DFT results

PBEsol run on Ge4Sn2S4TeSe (Cm) finished: VRH shear modulus G = 27.36 GPa, VRH Young's modulus = 68.63 GPa, Γ-point frequency of the computational cell's topmost phonon branch = 246.4 cm⁻¹, Ge2SnS2Se–Ge2SnS2Te mixing energy (P3m1 endmembers as reference) = 3.454 meV per atom, ν (Hill average) = 0.254, longitudinal acoustic velocity (polycrystalline average) = 3.945 km s⁻¹
HSE06 run on magnesium platinum arsenide (Mg2Pt3As) (R-3m) (remark: without LO-TO splitting) finished: highest-frequency Γ mode without LO–TO splitting = 286 cm⁻¹
PBEsol run on La3AuS6 (P-1) finished: calculated lowest direct band-gap energy E_dir = 1.093 eV
r2SCAN run on Heusler GaCo2Ta, biaxially strained by -1.2% in the (001) plane (remark: without LO-TO splitting) finished: highest-frequency Γ mode without LO–TO splitting = 242 cm⁻¹